Crystal, Case, Method, Remark, Result
Fddd TiGe₂(010) on top of F4̄3m InAs(111)A, -, r2SCAN+rVV10, this method failed a lab check: work of separation, ideal work of separation 1.31 J/m²
B in place of Si at the interface of WSi2(110) on Si(001), 1.12×10¹⁴ per cm², HSE06 hybrid DFT, an idealized interface; the same calculation in r2SCAN failed its lab check, electron injection barrier at the contact 0.76 eV; p-type SBH 0.39 eV
P3̄1m CdAs₂O₆(101̄2) deposited on Fm3̄m BaSe(100), -, r2SCAN+rVV10 with HSE06 band edges, -, hole barrier from the film into the substrate -2.14 eV; electron barrier from the substrate into the film -0.59 eV
Pt3Rh on amorphous HfO2, -, r2SCAN meta-GGA, a learned potential made the glass, work function of the separated electrode 5.207 eV; unrelaxed work of adhesion 1.625 J/m²
I4̄3d Y₂C₃(100)/I4₁/amd BaCu₂O₂(001) interface, -, r2SCAN+rVV10 with HSE06 band edges, this method failed a lab check: a barrier's change between two metals on one substrate, Schottky barrier Φn 0.20 eV; Schottky barrier Φp 2.38 eV
O in an interstitial site at the interface between NiSi(010) and the Si(001) substrate, 1.69 × 10¹⁴ atoms per square centimeter, r2SCAN meta-GGA, another sort of site lies lower; an idealized interface; this method failed its lab check, "E_rel of an interstitial in bulk Si vs. the main interface site 0.45 eV; interstitial site energy at the interface, referenced to the main interface site 0.00 eV; energy difference, bulk interstitial in NiSi minus principal interface site 2.88 eV; substitutional impurity energy on the nickel site in the bulk region of NiSi, referenced to the principal interface site 1.56 eV"
I4/mcm Mo2B(001) on P4/mmm TiAl(001), -, r2SCAN+rVV10, -, ideal work of separation 5.93 J/m²; shortest film–substrate distance 2.42 Å; CPD 0.47 eV
Fm-3m PaN(110) on Pnma SrH2(011), -, r2SCAN+rVV10, this method failed a lab check: work of separation, ideal work of separation 1.26 J/m²
In(101)–Zr-ended orthorhombic perovskite-type CaZrO₃(010) interface, -, r2SCAN+rVV10 with HSE06 band edges, -, Schottky barrier Φn 1.91 eV
I4/mcm Hf2Si(001) on Fm-3m TaC(100), -, r2SCAN+rVV10, -, ideal work of separation 3.92 J/m²; shortest film–substrate distance 2.29 Å; CPD 0.78 eV
film of WGe₂ on SiGe(001), -, r2SCAN meta-GGA, -, energy per unit interface area 1.23 J/m²
P4₂/mcm AgTaF₆(110) deposited on P2₁2₁2₁ Ag₂SiO₃(001), -, r2SCAN+rVV10 with HSE06 band edges, -, hole barrier from the film into the substrate -1.89 eV; electron barrier from the substrate into the film 1.29 eV
Pnma LaRhO3(110) on I41/amd SrCu2O2(100), -, r2SCAN+rVV10, -, ideal work of separation 1.90 J/m²; shortest film–substrate distance 1.86 Å; interface dipole potential step ΔV -0.06 eV
Ag(001)–wurtzite-type ZnO(112̄0) interface, -, r2SCAN+rVV10, this method failed a lab check: a work of adhesion's change between two substrates, ideal work of separation 1.08 J/m²; metal–substrate work of adhesion Wa (not exceeding 2σ_metal) 1.08 J/m²; contact angle 99 deg
Sr₃Ta/a-Al₂O₃ interface, -, r2SCAN meta-GGA, a learned potential made the glass; this method failed a lab check: effective work function on HfO₂, effective work function 3.401 eV
NiSi₀.₅Ge₀.₅(010) contact on Si₀.₅Ge₀.₅(001) with In at the Ge or Si site of the interface, 1.62 × 10¹⁴ atoms per square centimeter, r2SCAN meta-GGA, an idealized interface; this method failed its lab check, impurity segregation energy (interface minus bulk Si₀.₅Ge₀.₅) -0.98 eV; impurity segregation energy (interface minus bulk NiSi₀.₅Ge₀.₅) -0.18 eV; partition energy E_part (in NiSi₀.₅Ge₀.₅ − in Si₀.₅Ge₀.₅) -0.80 eV
P63/mmc TaS2(0001) on Pnma GdScO3(001), -, r2SCAN+rVV10, this method failed a lab check: work of separation, ideal work of separation 0.62 J/m²
PbHfO₃–Ba₀.₅Pb₀.₅Sn₀.₅Ti₀.₅O₃ heterointerface on Ba₀.₅Pb₀.₅Sn₀.₅Ti₀.₅O₃(001), -, a dielectric-dependent hybrid with spin–orbit coupling, this method failed a lab check: barrier for electrons, electron barrier from the first layer into the second layer 0.091 eV
MoTeS/ZrSe₂ bilayer, -, r2SCAN+rVV10, -, Eb 15.66 meV/Å^2; interlayer distance d 3.342 Å; potential step due to the interface dipole 0.008 eV
Pm3̄m ScPt(110) on top of I4/mcm Mo₅Si₃(100), -, r2SCAN+rVV10, -, ideal work of separation 3.28 J/m²; shortest film–substrate distance 2.58 Å; CPD -0.64 eV
film of NiSi on GaN(101̄0), -, r2SCAN meta-GGA, -, energy per unit interface area 0.67 J/m²
Pnnm CuSe₂(001) on top of Cmcm InVO₄(011), -, r2SCAN+rVV10, this method failed a lab check: work of separation, ideal work of separation 0.55 J/m²
Fd-3m Ge(100) on P4/nmm BaHfN2(001), -, r2SCAN+rVV10, -, ideal work of separation 2.14 J/m²; shortest film–substrate distance 1.97 Å; interface dipole potential step ΔV 4.09 eV
film of ZrZn on ZnO(101̄0), -, r2SCAN meta-GGA, -, energy per unit interface area -1.64 J/m²